First-principles data

At the harmonic transition-state theory on r²SCAN+rVV10//rev-vdW-DF2 level, SiH3OC(CH3)(CHC(CH3)(O))* → SiH2OC(CH3)(CHC(CH3)(O))* + H* on Ni/Si-terminated NiSi(010) (axes b < a < c) (remark: the same calculation in rev-vdW-DF2 missed its lab check on barriers; the barrier may be too low, as DFT didn't follow the whole path) shows a log10 of the backward rate constant in s⁻¹ (300 °C, per site at unit coverages) of 5.1 and a log10 of the reaction probability per collision from the gas (300 °C) of 0.0. According to harmonic transition-state theory on RPBE//rev-vdW-DF2, the reaction Cu(CH3N(CH2)CH2CH(CH3)O)(dmap)* → Cu(dmap)* + CH3N(CH2)CH2CH(CH3)O* on Al/Cu-terminated θ-CuAl2(101) (dmap: 1-dimethylamino-2-propoxide) (remark: the surface itself rearranges; no saddle was found on the path) has a log10 of the backward rate constant in s⁻¹ (300 °C, per site at unit coverages) of 3.2. At the harmonic transition-state theory on rev-vdW-DF2 level, the reaction Ru(chd)(CO)3* → Ru(cyclo[CH2CHCHCHCHCH])(CO)3* + H* on Al/Ru-terminated RuAl(110) (chd: 1,3-cyclohexadiene) (remark: this method missed its lab check on barriers; a ligand is bound by another atom than usual; the barrier may be far too high, as the path may not begin at the reactant's lowest pose) shows a log10 of the backward rate constant in s⁻¹ (300 °C, per site at unit coverages) of -4.0. According to harmonic transition-state theory on rev-vdW-DF2, the reaction Si2H6* → 2 SiH3* on Ru(10-15) precovered with 5.9 Si per nm² (1.35 nm² cell) (remark: this method missed its lab check on clean surfaces' barriers) has a log10 of the backward rate constant in s⁻¹ (300 °C, per site at unit coverages) of -3.0 and a log10 of the reaction probability per collision from the gas (300 °C) of 0.0. At the harmonic transition-state theory on RPBE//rev-vdW-DF2 level, the formation of SiH3SiH2SiH2* and H* from Si3H8* on the Co/Si-terminated CoSi(100) slab with Cl preadsorbed at an areal density of 8.5 nm⁻² (1.17 nm² of surface per periodic cell) (remark: the surface itself rearranges; the layer rearranges into a higher form than its reference, and a lower one may exist) shows a log10 of the backward rate constant in s⁻¹ (300 °C, per site at unit coverages) of 11.5 and a log10 of the reaction probability per collision from the gas (300 °C, if the layer doesn't block it) of -23.3. According to harmonic transition-state theory on rev-vdW-DF2, the reaction MoO(acac)2(OH)* + H* → MoO(acac)2* + H2O* on Mo(111) (acac: acetylacetonate) (remark: this method missed its lab check on barriers; the barrier may be far too high, as the path may not begin at the reactant's lowest pose; only an estimate, as no saddle converged) has a log10 of the backward rate constant in s⁻¹ (300 °C, per site at unit coverages) of -1.9. At the harmonic transition-state theory on RPBE//rev-vdW-DF2 level, the reaction H2* → 2 H* on Si-terminated Mo3Si(110) precovered with 17.7 H per nm² (1.35 nm² of surface per periodic cell) (remark: the layer rearranges into a higher form than its reference, and a lower one may exist; an adsorbed state may be short-lived; the search may have missed a lower arrangement of the layer) shows a log10 of the backward rate constant in s⁻¹ (300 °C, per site at unit coverages) of 11.0. At the harmonic transition-state theory on RPBE//rev-vdW-DF2 level, CCHCH2CCCHCHC* → CCH2CHC* + CCHCHC* on Rh(211) precovered with 5.6 O atoms/nm² (1.07 nm² of surface per periodic cell) (remark: the layer rearranges into a higher form than its reference, and a lower one may exist; the barrier may be too high, as the path starts above the reactants' lowest state; the saddle has no imaginary mode on a rigid slab; the surface itself rearranges; the search may have missed a lower arrangement of the layer) shows a log10 of the backward rate constant in s⁻¹ (300 °C, per site at unit coverages) of -1.4.